## ordered GaTe₀.₅Se₀.₅ in R3m, no. 160, two-dimensional (2D) nanosheet, 2 ML
r²SCAN+D3(BJ) results
remark: doubtful
IP: 5.02 eV

## ordered InP₀.₅Sb₀.₅(112̄0) in P3m1, no. 156, 4.4 Å slab
PBE results
IP: 5.08 eV